Crystal	Space group	System	Functional	Remark	Specific surface energy [J/m²]	experimental value
Ag₂GeS₂Te (100) surface	#44	6.2 Å thick film	HSE06	-	0.29	-
Co₄NiAl₅ (110) surface	#123	8.0 Å thick film	HISS	doubtful: it includes the strain energy of another functional's geometry	2.42	-
Hf₂S (11-20) surface	#194	5.0 Å thick film	r2SCAN	-	1.96	-
CoCu₃Al (110) surface	#107	7.5 Å thick film	LDA	doubtful: it includes the strain energy of another functional's geometry	1.88	-
Sc₂CrC₂ (001) surface	#12	5.5 Å thick film	HSE06	doubtful: it includes the strain energy of another functional's geometry	1.94	-
In2TeSe	R-3m	(11-20) surface, 8.5 Å film	r2SCAN	-	0.26	-
Ca₂LaAg₂Ge₂ (11-20) surface	#166	9.1 Å thick film	HSE06	doubtful: it includes the strain energy of another functional's geometry	0.88	-
MgPdGa (10-10) surface	#189	21.3 Å thick film	PBEsol	-	1.19	-
Ta2WMn	Pmma	(001) surface, 8.8 Å film	BEEF-vdW	doubtful: it includes the strain energy of another functional's geometry	3.11	-
Co8Au	I4/mmm	(001) surface, 3.5 Å film	MACE-MPA-0 (machine-learned potential)	-	2.19	-
Mg₅LaAg₄ (110) surface	#123	9.3 Å thick film	LDA	doubtful: it includes the strain energy of another functional's geometry	1.00	-
ceria (CeO2)	Fm-3m	(311) surface, 9.8 Å film	SevenNet-l3i5+D3(BJ) (machine-learned potential)	-	1.68	CeO2 (Fm-3m): mean surface energy 0.86 J/m² (surface enthalpy, hydrated surface, averaged over facets, calorimetry on nanoparticles)
Ni3InBi	P-6m2	(11-20) surface, 6.4 Å film	PET-OMat-S (machine-learned potential)	-	0.80	-
Mg₄Ag₅Zn (110) surface	#123	6.9 Å thick film	PET-OMat-S (machine-learned potential)	-	0.76	-
Ti₃In₂Se₆ (010) surface	#12	16.0 Å thick film	r2SCAN	-	0.52	-
FePdSb₄ (010) surface	#14	9.5 Å thick film	TM	doubtful: it includes the strain energy of another functional's geometry	0.67	-